Computed values

Within PBEsol, a neutral V_Ni center in CaNi₂Ga₂ [I4/mmm] (25-atom cell) is found to have a density of electronic states g(E) within roughly 0.4 eV on either side of the Fermi level of 0.595 states/eV per atom.